Calculated properties

## (100)-oriented intermetallic Ni3Fe surface (space group No. 139), t_film = 7.1 Å
PET-OMat-S (machine-learned potential) results
surface energy: 2.5 J/m2

## (11-20)-oriented MgSiN2 surface (space group No. 156), t_film = 6.2 Å
DFT-PBEsol results
surface energy: 1.1 J/m2

## monoclinic Nb6C5 (space group C2/m), (110) surface, 13.5 Å film
DFT-PBE results
remark: doubtful: it includes the strain energy of another functional's geometry
surface energy: 2.7 J/m2

## Co2NiAl (space group I4/mmm), (100) surface, 5.3 Å film
MEAM (force field) results
surface energy: 2.2 J/m2

## lutetium sulfide (LuS) (space group No. 194), (10-10)-oriented surface, t_film = 9.4 Å
BLYP results
remark: doubtful: it includes the strain energy of another functional's geometry
surface energy: 0.6 J/m2

## (11-20)-oriented intermetallic AgCuAl2 surface (space group No. 187), t_film = 8.5 Å
EAM (force field) results
surface energy: 1.2 J/m2

## (110)-oriented cubic GaSb surface, t_film = 8.8 Å
PBE+D3 results
remark: doubtful: it includes the strain energy of another functional's geometry
surface energy: 0.6 J/m2

## orthorhombic tridymite (SiO2) (space group No. 20), (110)-oriented surface, t_film = 4.4 Å
PBE+D4 results
surface energy: 0.7 J/m2
experimental value: SiO2 (amorphous, fused silica): mean surface energy 0.3 J/m² (approximate, solid-vapour)

## ThGe2 (space group Cmcm), (001) surface, 9.9 Å film
PET-MAD-S 1.6 (machine-learned potential) results
surface energy: 1.0 J/m2

## magnesium silver nitride (MgAgN) (space group No. 62), (010)-oriented surface, t_film = 3.6 Å
PET-MAD-S 1.6 (machine-learned potential) results
surface energy: 0.8 J/m2

## Zr2CSi (space group Pmc21), (010) surface, 10.1 Å film
PET-OMat-S (machine-learned potential) results
surface energy: 1.9 J/m2

## ruthenium germanide (RuGe2) (space group No. 225), (111)-oriented surface, t_film = 10.2 Å
DFT-PBEsol results
surface energy: 0.8 J/m2